Calculated properties

AsPO4 [I41/a] (at p = 6 GPa) was studied in r²SCAN (remark: doubtful), where its c-axis lattice parameter equals 10.87 angstrom.

ordered Ti4Si0.5Ge0.5C2S [Imm2] was studied in r²SCAN, where its maximum first-shell bond length around titanium equals 2.150 angstrom.

Within HSE06, Fe3Pt2 [P63/mmc] is found to have a net magnetization of 2.25 μB per atom.

Within MVS, Ti3S5 [C2/c] (remark: doubtful: the average over energy may be far from the value at the Fermi level itself, and can even change the other way) is found to have a DOS near E_F (about ±0.4 eV) of 0.650 states/eV per atom.